First-principles data

r2SCAN gives calcium peroxide (CaO$_2$) (space group I4/mmm, no. 139) an elongation of the equilibrium crystal shape of 1, a Wulff shape flatness of 3.25, a surface area fraction of the dominant form on the equilibrium crystal shape of 57 %, a mean surface energy of the equilibrium morphology of 0.40 J/m2, an energy of formation for a particle 5 nanometres in size of -2.031 eV/atom and a Wadell sphericity of the Wulff polyhedron of 0.72. r2SCAN predicts that Ba$_3$NiRuIrO$_9$ (space group P-3m1, no. 164) has an elongation of the equilibrium crystal shape of 1.06, a Wulff shape flatness of 1, a surface area fraction of the dominant form on the equilibrium crystal shape of 27 %, a mean surface energy of the equilibrium morphology of 0.891 J/m2, an energy of formation for a particle 5 nanometres in size of -1.880 eV/atom and a Wadell sphericity of the Wulff polyhedron of 0.94. r2SCAN gives HfNb$_2$Mo (space group Immm, no. 71) an elongation of the equilibrium crystal shape of 1.02, a Wulff shape flatness of 1.007, a mean surface energy of the equilibrium morphology of 2.31 J/m2, an energy of formation for a particle 5 nanometres in size of 0.277 eV/atom and a Wadell sphericity of the Wulff polyhedron of 0.95. r2SCAN gives YTaN2 (space group Pnma) an elongation of the equilibrium crystal shape of 1.07, a Wulff shape flatness of 1.27, a surface area fraction of the dominant form on the equilibrium crystal shape of 44 %, a mean surface energy of the equilibrium morphology of 1.82 J/m2, an energy of formation for a particle 5 nanometres in size of -1.447 eV/atom and a Wadell sphericity of the Wulff polyhedron of 0.92.